* one additional N atom incorporated in an amorphous Al60Ti40 matrix, in one cell, at the highest saddle of the easiest endless path, with nearby atoms Al 1.90, Al 1.95, Ti 1.95, Ti 2.18 Å away, without zero-point energy: r²SCAN (remark: not checked against measurements; for H in metallic glasses such barriers are mostly above the measured ones; a learned potential made the glass) energy barrier to permeation per permeating atom measured from gas-phase N2 -1.05 eV, energy barrier to diffusion E_diff 1.91 eV
* one additional B atom incorporated in an amorphous Ti35Si22N43 matrix, in one cell, at the highest saddle of the easiest endless path, with nearby atoms Si 1.89, Si 2.00, Ti 2.08, Si 2.12 Å away, without zero-point energy: RPBE on rescaled r2SCAN geometries (remark: not checked against measurements; for H in metallic glasses such barriers are mostly above the measured ones; a learned potential made the glass) activation energy for B permeation per atom, with respect to α-rhombohedral B 2.21 eV, energy barrier to diffusion E_diff 2.08 eV
* one additional H atom incorporated in an amorphous Ta75Si25 matrix, mean over cells, without zero-point energy: PBEsol on rescaled r2SCAN geometries (remark: the same calculation in r2SCAN missed its lab check on diffusion barriers; for H in metallic glasses such barriers are mostly above the measured ones; a learned potential made the glass) energy barrier to permeation per permeating atom measured from gas-phase H2 -0.02 eV, energy barrier to diffusion E_diff 0.59 eV
* one additional S atom incorporated in an amorphous TiSi matrix, in one cell, at the highest saddle of the easiest endless path, with nearby atoms Si 2.20, Ti 2.25, Ti 2.32, Ti 2.33 Å away, without zero-point energy: PBEsol on rescaled r2SCAN geometries (remark: not checked against measurements; one hop may have a higher saddle; an unconverged hop may be higher; for H in metallic glasses such barriers are mostly above the measured ones; a learned potential made the glass) per-atom activation energy of the permeation coefficient with spin-triplet S2 gas as the reference 0.33 eV
* one additional O atom incorporated in an amorphous Zr41Si11N48 matrix, mean over cells, without zero-point energy: PBEsol on rescaled r2SCAN geometries (remark: not checked against measurements; leaves out a cell with no converged saddle; for H in metallic glasses such barriers are mostly above the measured ones; a learned potential made the glass) per-atom activation energy of the permeation coefficient with spin-triplet O2 gas as the reference -2.33 eV